Computed values

With r²SCAN+U, we obtain for Mn$_3$K$_2$O$_7$ (P$\bar{1}$, #2) an electron density-of-states effective mass of 5.9 m₀, an effective DOS N$_c$ (T = 300 K) of 3.6e+20 cm⁻³, an energy of the next same-spin conduction band above the lowest conduction band of 0.00 eV, an energy distance to the bottom of the conduction band of opposite spin of 0.49 eV, a hole mass of 15 m₀ and a m$_{dh}$* of 9.5 m₀.
With r²SCAN, we obtain for RhRuMn$_2$ (P4/mmm, #123) a B$_0$ of 196 GPa.